Simulation summary

HSE06 on r2SCAN geometries predicts that an O vacancy holding one H (charge 0; as H on metal; the missing O was bonded to 2 Ga and 1 Zn; nearest metals Zn at 1.7 Å, Ga at 2.1 Å, Ga at 2.1 Å, Ga at 3.4 Å and Zn at 3.4 Å) in amorphous Ga-Zn mixed oxide with a molar Ga-to-Zn ratio of 1:2 (remark: not checked against measurements; a learned potential made the glass; it may ionize in a larger cell; this form is never the stable one in HSE06) has a standard deviation of the whole ESR pattern from In, Ga and H hyperfine splittings of 133.9 mT, a standard deviation of the whole ESR pattern from In, Ga and H hyperfine splittings (without the nucleus that adds most) of 15.4 mT and a participation ratio of the spin (as a share of a cell of about 160 atoms) of 0.032.